Simulation summary

At the r²SCAN level, fluorite-type CoSi2(111) (Si termination) annealed after random deposition of 8.2 carbon atoms per nm² (configurational average over 2 samples, terminating layer 0.77 Å above the subsurface (Co) layer as cut, surface cell of 147 Å²) shows an avg. Co-C bond length, deposit–substrate of 2.11 Å and an avg. Si-C bond length, deposit–substrate of 1.87 Å.